DFT results

Ta<sub>10</sub>VMo (I4/mmm, No. 139) by PBEsol => density of states N(E) averaged over approximately E<sub>F</sub> ± 0.4 eV 1.261 states/eV per atom, VRH shear modulus G 68.72 GPa, polycrystalline Young's modulus (Hill) 185.9 GPa, maximum phonon frequency at Γ (simulation cell) 223.5 1/cm, energy of mixing ΔE<sub>mix</sub> (reference states: Ta<sub>5</sub>V and Ta<sub>5</sub>Mo, both in space group P4/mmm) 0.081 meV/atom, Poisson's ratio ν<sub>H</sub> in the Hill approximation 0.352